Simulation summary

We ran r²SCAN+rVV10 on the band of the bend of OH bonded to Si (mixed with the Si-O stretch of OH bonded to Si; motion of the slab's own bonds; one mode per cell) at the reacting site before the step O-SiMe3* + ZrCp(NMe2)3 → O-Zr(C5H5)(NMe2)2* + SiMe3(NMe2) (earlier: SiMe3(NMe2) binds at O-H and loses NMe2 as HNMe2) on α-cristobalite SiO2(101) with 4.9 single silanols per nm² (1.6 nm² cell) and found that its portion of the band attributable to the stated motion is 63 %.
We ran r²SCAN+rVV10 on the band of the in-plane vibration of H bonded to three Mo (mixed with the up-and-down vibration of H bonded to three Mo; the lower in wavenumber of 2 such; one mode per cell) at the reacting site before the step Et* + H* → C2H6 (earlier: C2H6 dissociates at a bond to H) on uncovered (110) face of molybdenum (lateral cell size 1.1 nm²) and found that its portion of the band attributable to the stated motion is 79 %.
We ran r²SCAN+rVV10 on the band of the rock of NH2 bonded to Si (mixed with the Si-N stretch of NH bonded to Hf and Si; the lower in wavenumber of 2 such; one mode per cell) at the reacting site after the step N-H* + HfCp(NMe2)3 → N-Hf(C5H5)(NMe2)2* + HNMe2 on β-Si3N4(0001) with 6.0 NH2 and 6.0 NH per nm² (1.5 nm² cell) (remark: the product may have lower forms) and found that its portion of the band attributable to the stated motion is 51 %.
We ran r²SCAN+rVV10 on the band of the umbrella of CH3 bonded to N (2 modes per cell) at the reacting site before the step SiMe3* → SiMe2* + Me* (earlier: SiMe3(NMe2) dissociates at its bond to NMe2) on bare Ru(0001) (1.0 nm² cell) and found that its portion of the band attributable to the stated motion is 76 %.